## polar orthorhombic (Pca21) ZrO2 with Sr on 3.12% of the cation sites and compensating vacancies on 1.56% of the O sites, (001) film at +3% biaxial strain, one quasi-random Zr31SrO63 cell
r²SCAN+rVV10 results
remark: not checked against measurements
a-axis lattice parameter: 5.440 angstrom
b lattice parameter: 5.218 angstrom
c-axis length: 5.024 angstrom